Simulation summary

SiMe3F adsorbed on bare cubic TaN(100), distorted (molecularly adsorbed at 0.65 per nm²) was studied in r2SCAN+rVV10 (remark: the thin slab distorts; the surface is metastable, as it has a lower form; at best metastable, as a reacted form is lower in r2SCAN+rVV10), where its net atoms-in-molecules (Bader) charge on the adsorbate equals -0.04 e and its adsorption-induced work function change equals -0.70 eV.